Simulation summary

KSr2Ir(0001) surface in No. 166; r2SCAN+rVV10; surface energy 0.18 J/m2
ScTi7O12(011) surface in No. 29; r²SCAN (remark: perhaps lowered by a distortion); surface energy 1.11 J/m2
Bi6TeO12 in R-3, (10-10) surface; r²SCAN; surface energy 0.31 J/m2
HoRhGe2(001) surface in No. 71; r²SCAN; surface energy 1.30 J/m2
AgSi2P3(311) surface in No. 36; r²SCAN (remark: may be polar); surface energy 0.62 J/m2
AgZn2AlSe4(102) surface in No. 82; r2SCAN+rVV10; surface energy 0.53 J/m2
ordered Ge0.125Si0.875C(0001) surface in No. 156; r²SCAN (remark: may be polar); surface energy 3.84 J/m2
Zr2Te3 in R-3, (11-20) surface; r2SCAN+rVV10; surface energy 0.76 J/m2
Hf2Ti3NbN6(10-1) surface in No. 12; r²SCAN; surface energy 1.50 J/m2
Hf5Ir3B(0001) surface in No. 193; PBEsol; surface energy 2.02 J/m2
SrMg2Si2(103) surface in No. 139; r²SCAN; surface energy 0.69 J/m2
Cs2Zn2As2Cl(001) surface in No. 139; r²SCAN; surface energy 0.30 J/m2
CsWOF6(11-2) surface in No. 8; r2SCAN+rVV10; surface energy 0.17 J/m2
antiperovskite Ba3SnO in Pm-3m, (210) surface; r2SCAN+rVV10; surface energy 0.78 J/m2
Bi2W2O9 in Pbcn, (211) surface; r²SCAN; surface energy 0.72 J/m2
ordered MgTe0.5S0.5(010) surface in No. 33; r2SCAN+rVV10; surface energy 0.56 J/m2
K2CuCdSiAs3(011) surface in No. 6; r2SCAN+rVV10; surface energy 0.45 J/m2
WPt2(051) surface in No. 71; r²SCAN; surface energy 2.63 J/m2
La2RuN3(001) surface in No. 71; r2SCAN+rVV10; surface energy 1.28 J/m2
CsSr2LaNi8P8(001) surface in No. 129, spin-paired calculation; PBEsol; surface energy 0.34 J/m2
Ta3Mo4Re2Fe in P4/mmm, (113) surface; r²SCAN; surface energy 3.33 J/m2
HfTiO in Cmmm, (111) surface; r²SCAN; surface energy 2.13 J/m2
CsBa2SiO4F(101) surface in No. 140; r²SCAN; surface energy 0.59 J/m2
CdSb2Se2S2(0001) surface in No. 166; r2SCAN+D4; surface energy 0.13 J/m2
Mn3Ni2Zn in P4/mmm, (110) surface; r²SCAN; surface energy 1.79 J/m2
KAcS2(101) surface in No. 141; r2SCAN+rVV10; surface energy 0.52 J/m2
CuZn2Ga(010) surface in No. 25; r2SCAN+rVV10; surface energy 0.69 J/m2
Zn4In2As3I5(100) surface in No. 38; r2SCAN+rVV10; surface energy 0.44 J/m2
KBaCu2Sb2(100) surface in No. 58; r2SCAN+rVV10; surface energy 0.73 J/m2
sodium magnesium hydride(100) surface in No. 62; r²SCAN; surface energy 0.58 J/m2
K5Te(001) surface in No. 59; r²SCAN; surface energy 0.09 J/m2
LaAg8Al4 in I4/mmm, (110) surface; r²SCAN; surface energy 1.15 J/m2